Computed values

DFT (PBEsol) gives tetragonal Pb₂TiSnO₆ in P4/mmm, no. 123 a B0 of 176 GPa.

HSE06 hybrid DFT gives a nanosheet of cadmium iodide (CdI₂) (biaxially strained in plane by -0.8%) a calculated direct gap Eg,dir of 3.730 eV.

DFT (PBE) gives monoclinic HfW₅N₆ in C2/m, no. 12 a ΔEf of -0.2 eV per atom.

MACE-MPA-0 (machine-learned potential) gives hexagonal Ag₃Au₃Sn₂ in P6̄m2, no. 187 (remark: without LO-TO splitting) a maximum zone-center phonon frequency (no LO-TO splitting) of 126 cm^-1.

CHGNet 0.3.0 (machine-learned potential) predicts that monoclinic Mn₄ZnO₈ in C2/m, no. 12 has an atomic volume of 12 Å3/atom.

HSE06 hybrid DFT predicts that tetragonal BNO₄ in I4̄, no. 82 has a calculated direct gap Eg,dir of 8.908 eV.

DFT (PBEsol) predicts that rhombohedral AuAgSn in R3m, no. 160 has an atomic volume of 20 Å3/atom.

DFT (PBEsol) gives orthorhombic MnFeCo₂Ni₄ in Pmm2, no. 25 (sheared by +1.5% between the [010] and [001] axes) a magnetic moment per atom of 1.4 μB per atom.

DFT (PBEsol) gives body-centered cubic titanium a N(E) within ~0.2 eV of EF of 2.143 states/eV per atom and an average Fermi velocity of 3.135 10⁵ m/s.

MACE-MPA-0 (machine-learned potential) predicts that monoclinic MgSnSi₂O₇ in C2, no. 5 has an atomic volume of 12 Å3/atom.

PET-MAD-S 1.6 (machine-learned potential) predicts that InBN2 in P3m1 (remark: without LO-TO splitting) has a maximum zone-center phonon frequency (no LO-TO splitting) of 1159 cm^-1.

DFT (PBEsol) predicts that rhombohedral Ge₅Si₉ in R3m, no. 160 has a length of lattice vector a of 3.894 angstrom, a c-axis lattice parameter of 66.75 angstrom, a mass per unit volume of 3.500 g/cm3 and a mean nearest-neighbour distance of 2.373 angstrom.

DFT (PBEsol) predicts that a nanosheet of tin selenide (SnSe) has a mean nearest-neighbour distance of 2.685 angstrom, a vertical distance between the top and bottom atoms of 2.709 angstrom, a length of lattice vector a of 4.230 angstrom, a unit cell dimension b of 4.237 angstrom and an average Sn-site bond length (5 nearest neighbors) of 2.932 angstrom.

DFT (PBE) gives rhombohedral ScInGa₂O₆ in R3, no. 146 (remark: doubtful) a directionally averaged hole effective mass (harmonic mean) of 1.954 m_0.

DFT (PBEsol) predicts that NiAs-type NiTe in P63/mmc has an average Fermi velocity of 4.992 10⁵ m/s.

PBEsol+SOC gives AuCuSn8 in C222 (+3% shear strain between [100] and [001]) (remark: doubtful) a N(E) within ~0.2 eV of EF of 0.450 states/eV per atom.